Computed values

Sn2PtS3Se3 (P3m1) by DD-RSH-CAM => computed widest gap near the Fermi level 0.903 eV, computed gap between filled and empty levels 0.903 eV
BeCd3S4 (I-42m), Br substituting for S, 12.5% Br by r2SCAN => computed widest gap near the Fermi level 1.944 eV, computed gap between filled and empty levels 0.000 eV
ordered GaAs0.8Sb0.2 (I-4m2), neutral Sb on the Ga site (Sb_{Ga}) (site 2 of 3), 30 atoms per supercell by DD-r2SCANH+SOC => computed widest gap near the Fermi level 0.236 eV, computed gap between filled and empty levels 0.236 eV
ordered Cd0.4Zn0.6O (R-3m), substitutional Mn on the Zn site (Mn_{Zn}) (site 1 of 2), 1 out of 12 by revPBE0 (remark: doubtful: the result may have an error that comes from the set-up or the analysis) => computed widest gap near the Fermi level 0.990 eV, computed gap between filled and empty levels 0.990 eV; vs experiment: Cd0.4Zn0.6O (alloy, wurtzite, P63mc): optical gap = 2.95 eV (direct, electrodeposited polycrystalline film, optical transmission)